DFT results

- α-quartz SiO2 (P3221), B on Si's site next to a vacancy of O, charge 0, spin 1/2, about C1 symmetry, nucleus: O with 1 B at 1.36 Å and 1 Si at 1.61 Å, 3.95 Å from the atom with the most spin: PBEsol on HSE06 geometries isotropic ¹⁷O HFCC -4.25 MHz, b(¹⁷O) in A∥ = a + 2b -1.02 MHz, electric quadrupole interaction constant eQV_zz/h of O-17 -6.03 MHz, spin-up minus spin-down electron count in the atom's Voronoi cell 0.015 electrons
- interstitial O2 in low-density a-InGaZnO4 (5.24 g/cm³), mean over sites beside voids: HISS (remark: a learned potential made the glass; not checked against measurements, and a related check on crystals missed) effective electron–electron correlation energy U 0.02 eV
- β-Si3N4(0001) with 6.0 NH2 and 6.0 NH per nm², band of the wag of NH2 bonded to two Si (one mode per cell) at the reacting site after the step N-H* + MoF6 → N-MoF5* + HF, 1.5 nm² cell: rev-vdW-DF2 (remark: such values missed their lab check in r2SCAN+rVV10; the product may have lower forms) vibrational frequency in the harmonic approximation 1235 cm^-1
- OH-covered m-HfO2(001) with 7.6 nm⁻² bridge-bonded OH, after one-for-one F-for-OH exchange of 5.7 OH nm⁻², reaction OH(surface) + HF(g) → F(surface) + H2O(g), 1.05 nm² cell: rev-vdW-DF2//r2SCAN+rVV10 (remark: not checked against measurements) cumulative average reaction energy up to this coverage, starting from zero -0.35 eV, mean reaction energy between 3.8 nm⁻² and this coverage -0.21 eV